Simulation summary

Formula & Symmetry & Theory & Result \\
\hline
KTlIn2TeSe3 & P4/mbm & HSE06 hybrid DFT & calculated smallest direct band-gap energy E_g,dir 1.85 eV \\
RbAsS₂ & C2/c, monoclinic & HSE06 hybrid DFT & calculated smallest direct band-gap energy E_g,dir 3.04 eV \\
TlScSe₂ & P6₃/mmc, hexagonal & HSE06 hybrid DFT & calculated smallest direct band-gap energy E_g,dir 2.10 eV \\
Ge₂ON₂ & Amm2, orthorhombic & HSE06 hybrid DFT & calculated smallest direct band-gap energy E_g,dir 4.57 eV \\
GaBCH3F3 & P-3m1 & HSE06 hybrid DFT & calculated smallest direct band-gap energy E_g,dir 6.05 eV \\
Cu₂AgSnP₇ & P2₁, monoclinic & HSE06 hybrid DFT & calculated smallest direct band-gap energy E_g,dir 1.21 eV; ρ_calc 4.63 g/cm^3; signed distance to the hull of all other phases (positive above) 19 meV/atom \\
K₂Cr₃Hf₄Si₃O₂₄ & C2, monoclinic & PBE0 & calculated smallest direct band-gap energy E_g,dir 3.90 eV; ρ_calc 4.09 g/cm^3; signed distance to the hull of all other phases (positive above) 66 meV/atom \\
ScBN₂ & R3̄m, rhombohedral & HSE06 hybrid DFT & calculated smallest direct band-gap energy E_g,dir 4.28 eV; ρ_calc 2.97 g/cm^3; signed distance to the hull of all other phases (positive above) 251 meV/atom \\